DFT results

- Ga₂HgGeP₄ (I-4): r²SCAN atomic volume 21.3 Å^3/atom
- Sr2PdGe2O7 (C2/c), compare: mixture: RPBE against the same mixture RPBE energy relative to the mixture of competing phases 29 meV per atom